At the r2SCAN+rVV10 level, Ti3Ni2Si4 [C2/m] shows a formation enthalpy of -0.73 eV per atom. At the DFT-r2SCAN level, substitutional Fe on the Pt site in NiAs-type PtSn (1/16 substitution) (remark: doubtful) shows a total spin magnetic moment of the cell of 2.297 μB. At the GAM level, a (10-10)-oriented surface of YPt2Al [P63/mmc] (thickness t = 11.2 Å) (remark: doubtful: it includes the strain energy of another functional's geometry) shows a surface energy of 1.67 J/m². At the r2SCANh level, a neutral Al vacancy in Al3PO7 [R3m] (33-atom cell) shows a calculated largest E_g near the Fermi energy of 4.647 eV, a calculated energy gap between occupied and unoccupied states of 1.837 eV, a total spin magnetic moment of the cell of 3 μB and a max. atomic spin moment m_s of 0.688 μB. According to DFT-HSE06, Ta substituting for Ca in Ca2Al2O5 [Ima2] (1 in 8) has a calculated largest E_g near the Fermi energy of 2.855 eV, a calculated energy gap between occupied and unoccupied states of 2.080 eV, a total spin magnetic moment of the cell of 1 μB and a max. atomic spin moment m_s of 0.435 μB. At the DFT-r2SCAN level, the (010) surface of Ca2Pt2GaSn3 [Cm] (8.7 Å film) shows a D(E) averaged from about 0.2 eV below to about 0.2 eV above E_F of 0.369 states/eV per atom. According to DFT-PBEsol, a (001)-oriented surface of TiTaB3 [Cmcm] (thickness t = 9.2 Å) has a D(E) averaged from about 0.2 eV below to about 0.2 eV above E_F of 0.344 states/eV per atom. At the DFT-r2SCAN level, a neutral As-site vacancy in Pd7GaAs2 [I4/mmm] (30 atoms per supercell) shows a mean radial displacement of the defect's first coordination shell (positive outward) of -0.043 angstrom and a displacement d_max of the most displaced host atom of 0.120 angstrom. At the DFT-r2SCAN level, Sr9LaPd4In2 [P1] (middle dopant–dopant configuration) shows a d_min(La–La) of 4.378 angstrom. At the DFT-PBEsol level, substitutional Ga on the Ge site in Ti2GeO6 [C2/c] (1/4 substitution) shows a total spin magnetic moment of the cell of 1 μB and a max. atomic spin moment m_s of 0.155 μB. According to DFT-HSE06, Nb substituting for Ta in TaP [I41md] (10% Nb) has a calculated energy gap between occupied and unoccupied states of 0.000 eV. According to BEEF-vdW, the (11-20) surface of HgSbAs [P3m1] (21.8 Å film) (remark: doubtful: it includes the strain energy of another functional's geometry) has a surface energy of 0.23 J/m². At the DFT-r2SCAN level, a neutral Ta vacancy in TaFePt2 [I4/mmm] (36-atom cell, from the pure elements) shows a formation energy of 2.78 eV. At the PET-OMat-S (machine-learned potential) level, a neutral P antisite on the Te site in UPTe [I4/mmm] (30 atoms per supercell, pure elements as reference) shows a formation energy of 0.33 eV. At the PET-OMAD-S (machine-learned potential) level, LaPtAuGa2 [P4/nmm] (remark: without LO-TO splitting) shows a highest optical phonon frequency at Γ of 211 cm-1. According to DFT-r2SCAN, a neutral Pt-site vacancy in Nb2PtSi2 [C2/m] (30 atoms per supercell) has a mean radial displacement of the defect's first coordination shell (positive outward) of -0.184 angstrom and a displacement d_max of the most displaced host atom of 0.229 angstrom. At the DFT-r2SCAN level, substitutional Na on the Al site in C16 Al2Cu (25% Na doping) shows a lattice parameter a of 6.114 angstrom, a cell parameter along the c axis of 5.085 angstrom, a mean dopant-site bond length (CN = 15) of 3.036 angstrom and a relative change in volume per atom of 9.729 %. At the r2SCAN-L level, a neutral Al-on-Mg antisite in MgAu2ZnAl [P3m1] (30-atom cell, from the pure elements) (remark: doubtful: it includes the strain energy of another functional's geometry) shows a formation energy of 0.50 eV. According to r2SCAN+SOC, a (110)-oriented surface of Pd2Au8Ag [C2/m] (thickness t = 7.8 Å) has a D(E) averaged from about 0.2 eV below to about 0.2 eV above E_F of 0.291 states/eV per atom. At the HISS level, a sheet of neptunyl fluoride (NpO2F2) [R-3m] (thickness of 2 layers) shows a valence band maximum below the vacuum level of 10.99 eV. At the DFT (LDA) level, a neutral Co vacancy (6-fold site) in FeCo2 [R3m] (24-atom cell, Fe-rich) (remark: doubtful: it includes the strain energy of another functional's geometry) shows a formation energy of 1.45 eV. According to DFT-PBEsol, a (001)-oriented surface of ZrIr2Si [Cmcm] (thickness t = 13.8 Å) has an E_vac − E_F of 4.61 eV. At the DFT-HSE06 level, the (110) surface of SrLaCoH6 [F-43m] (5.1 Å film) shows a max. atomic spin moment m_s of 0.885 μB. At the DFT-PBEsol level, H8N2ClF [F-43m] shows a mean high-frequency relative permittivity of 2.734, a static refractive index n(0) averaged over directions of 1.653 and an optical birefringence (extraordinary minus ordinary) of 0.000. At the DFT-HSE06 level, a neutral Cl interstitial in MnNiCl6 [P-31m] (24-atom cell) shows a calculated largest E_g near the Fermi energy of 1.860 eV, a calculated energy gap between occupied and unoccupied states of 1.860 eV, a total spin magnetic moment of the cell of 16 μB and a max. atomic spin moment m_s of 3.859 μB. At the AM05 level, P substituting for Si (site 10 of 10) in SnSi10C [Pm] (1 in 40) shows a calculated energy gap between occupied and unoccupied states of 0.000 eV. At the DFT-HSE06 level, BaGaF5 [C2/c] shows a ρ of 4.075 g cm⁻³, an average nearest-neighbour interatomic distance of 1.986 angstrom, a lattice parameter a of 9.578 angstrom, a b of 7.018 angstrom, a cell parameter along the c axis of 8.029 angstrom and a conventional unit cell angle β of 114.2 °. At the rMS-RPBEl level, vanadium (V) [Im-3m] shows a D(E) averaged from about 0.4 eV below to about 0.4 eV above E_F of 1.627 states/eV per atom. At the BLYP level, a neutral C-site vacancy (next to 3 Mo and 3 Nb) in TaNbMo2C2 [P3m1] (24 atoms per supercell) shows a D(E) averaged from about 0.4 eV below to about 0.4 eV above E_F of 0.564 states/eV per atom. At the WC level, the (010) surface of SrMg5Pd2 [Immm] (12.2 Å film) (remark: doubtful: it includes the strain energy of another functional's geometry) shows a surface energy of 0.90 J/m². At the DFT (LDA) level, a (10-11)-oriented surface of BaBi2O6 [P-31m] (thickness t = 3.7 Å) shows a valence band maximum below the vacuum level of 6.34 eV. At the DFT-PBEsol level, the (110) surface of Y5PdCu4 [P4/mmm] (4.9 Å film) shows an E_vac − E_F of 3.15 eV.